Computed values

PW91 gives a Ge<sub>Si</sub> center (6-fold site) in NbReSi (space group P-62m) (doped with 16.7% germanium) a DOS near E<sub>F</sub> (about ±0.4 eV) of 0.608 states/eV per atom.

hybrid DFT (HSE06) gives a V<sub>Ge</sub><sup>×</sup> center (site 2 of 4) in Sn<sub>2</sub>Ge<sub>2</sub>SSe<sub>3</sub> (space group Pm) (simulation box of 32 atoms) a calculated widest DOS gap near the Fermi level E<sub>F</sub> of 0.993 eV and a calculated HOMO-LUMO energy gap ΔE<sub>HL</sub> of 0.334 eV.

PBE+SOC predicts that ZrTiSe<sub>4</sub> (space group P2/m) has a calculated band gap of 0.00 eV.

PBEsol+D3(BJ) gives B<sub>12</sub>AsP (space group R3m) (remark: doubtful) a directionally averaged hole effective mass (harmonic mean) of 0.732 m_e.

DFT-PBEsol gives Ti<sub>3</sub>CN<sub>2</sub> (space group P-3m1) a ΔE<sub>f</sub> of -1.65 eV/atom.

vdW-DF-C09 gives an atomically thin sheet of WMoO<sub>6</sub> (space group Pm) (2L) (remark: doubtful) an E<sub>vac</sub> − E<sub>CBM</sub> of 6.99 eV.

PET-MAD-S 1.6 (machine-learned potential) gives the (110) surface of Re2AlB2 (space group Cmmm) (11.7 Å film) a specific surface energy of 2.89 J m-2.

PBE+D3(BJ) gives a SnSiO<sub>4</sub>(010) slab (space group Cmmm) (9.7-Å-thick slab) an ionization energy of 6.93 eV.

SevenNet-l3i5+D3(BJ) (machine-learned potential) gives Cd2MnS3 (space group P3m1) (remark: not the ground state) a G<sub>H</sub> of 11.69 GPa, a Young's modulus (Voigt–Reuss–Hill average) of 33.07 GPa, an elastic tensor component C<sub>11</sub> of 83.30 GPa, an elastic tensor component C<sub>12</sub> of 57.23 GPa, an elastic tensor component C<sub>13</sub> of 51.21 GPa and an elastic tensor component C<sub>33</sub> of 93.61 GPa.

PET-MAD-S 1.6 (machine-learned potential) predicts that a Te<sub>Sb</sub> center in Y<sub>2</sub>Pt<sub>2</sub>BiSb (space group R3m) (substitution level 1/4) has an energy of substitution of 0.13 eV.

DFT-PBEsol gives a neutral Ru vacancy in ZrRuNiSi2 (space group I-4m2) (25-atom cell) a DOS near E<sub>F</sub> (about ±0.4 eV) of 0.494 states/eV per atom.

WC gives In<sub>2</sub>Ga<sub>2</sub>P<sub>3</sub>As (space group Amm2) a directionally averaged hole effective mass (harmonic mean) of 0.116 m_e.